Q: What does TASK give for a Si vacancy near the SiO2/Si0.5Ge0.5(001) interface (Si0.5Ge0.5 strained to Si) (Si0.5Ge0.5 side of interface 1, d = 2.2 Å, NN = 2 Ge + 2 Si) (remark: one site in one model; not converged with the cell's size; the same calculation in HSE06 missed its lab check)?
A: The 0/-1 CTL relative to the Si0.5Ge0.5 VBM is 0.16 eV.